PBEsol+D3(BJ) predicts that Ga₂BP₃ (Imm2, no. 44) (+1.5% (001) biaxial strain) has an effective mass of electrons of 0.33 m0. DFT (PBEsol) predicts that Ti₃ZrO₈ (P2, no. 3) ([001] axis strained uniaxially by +1.6%) has an effective mass of electrons of 3.40 m0.